| Crystal | Symmetry | Case | Theory | Remark | Result |
|---|---|---|---|---|---|
| tetragonal copper indium aluminum selenide (CuIn4AlSe8) | P-42m, no. 111 | - | PET-OMAD-S (machine-learned potential) | - | bulk modulus 32 GPa |
| LiBC4N4 | P-43m | - | r2SCAN meta-GGA | without LO-TO splitting | top optical phonon 2334 cm-1 |
| rhombohedral lutetium aluminum gallium nitride (Lu2Al2GaN5) | R-3m, no. 166 | -3.6% uniaxial strain parallel to [1-100] | DFT (PBEsol) | - | volume 10 Å³/atom |
| F | Cmce | at 1 GPa | TASK | - | calculated band gap 4.4 eV |